At the optB86b-vdW level, an atomically thin sheet of BiGeSbTe4 (#160) (1-layer-thick film) shows an electron affinity of 4.3 eV.